* hexagonal Sc2BiTe (P63/mmc): r²SCAN fully quasi-harmonic mean linear thermal expansivity at T = 300 K computed with r2SCAN 13.7 ppm/K, percentage of the positive CTE contribution offset by negative-Grüneisen modes at 300 K (r2SCAN) 0.00 %, min. directional CLTE (r2SCAN, 300 K) 12.3 ppm/K, maximum coefficient of linear thermal expansion in any direction at 300 K (r2SCAN) 13.9 ppm/K
* monoclinic RbSr2AsI2 (C2/m): r²SCAN mean atomic volume 47.2 Å^3/atom
* monoclinic Ni6Ir (C2), spin-restricted: r²SCAN mass density 11.74 g/cm3, atomization energy per atom 4.93 eV per atom, total DOS at the Fermi energy 2.103 per eV per atom
* triclinic PtInSi2 (P-1): r²SCAN mean atomic volume 18.7 Å^3/atom